DFT results

## tetragonal TiCuGa₂ (P4/mmm, tetragonal), (1 0 1) slab
r²SCAN results
WF: 4.3 eV

## cubic ThMgAu₂ (Fm3̄m, cubic), (1 1 0) slab
the study of adsorption in HSE06 (starting from r²SCAN's structures) results
ΔE_H* (HSE06): -0.345 eV
HSE06 adsorption energy of CO: -1.46 eV
HSE06 adsorption energy difference E_ads(H) − E_ads(CO): 1.11 eV